Calculated properties

Compound  System  Method  Remark  net growth per cycle of rhodium at a deposition temperature of 200 °C [atoms/nm²]
ABC-type thermal ALD of Rh on Rh(111) (A = [RhCl(CO)2]2, B = O2, C = NH3)  doses: 10 Pa for 2 s then 100 Pa for 10 s then 100 Pa for 10 s, with 5 s purges  a mean-field microkinetic model on rev-vdW-DF2 (worse than guessing on published processes)  this model missed its lab check; the model has no sink for the precursor's carbon, so any that stays limits growth; by-products leave only because the model's crowding weakens their binding; self-limited growth; growth may be false, as it's under a layer whose volatility is assumed  0.49